Calculated properties

Compound & Space group & Case & Theory & Result \\
\hline
monoclinic Nb$_6$C$_5$ & - & (110) surface plane, 9.1 Å film & PBE & work function Φ 3.34 eV \\
BAlNP & R3m & (11-20) surface, 6.3 Å film & PBEsol & mean nearest-neighbor separation 1.694 Å; vertical distance between the film's topmost and bottommost nuclei 5.237 Å; smallest interatomic separation 1.425 Å \\